Calculated properties

| compound | method | remark | BDE at 0 K [eV] |
|---|---|---|---|
| gas-phase dissociation GeH2(PMe3) → GeH2 + PMe3 | r2SCAN-D4//ωB97X-D3(BJ) | not checked against measurements | 1.68 |
| the gas-phase dissociation SiH3(NsBu2) → SiH3 + NsBu2 | r2SCAN-D4//ωB97X-D3(BJ) | not checked against measurements | 3.31 |